DFT results

alpha-cristobalite SiO2 (101) surface carrying 4.9 × 10¹⁴ single silanols/cm², band of the O-H stretch of hydrogen-bonded OH bonded to Si (one mode per cell) at the reacting site after the step O-HfCl3* + tBuOH → O-HfCl2(OtBu)* + HCl (earlier: HfCl4 binds at O-H and loses Cl as HCl), 1.6 nm² cell by r2SCAN+rVV10 (remark: not checked against measurements; the product may have lower forms) => infrared intensity (per cell, field normal to the surface) 240 km/mol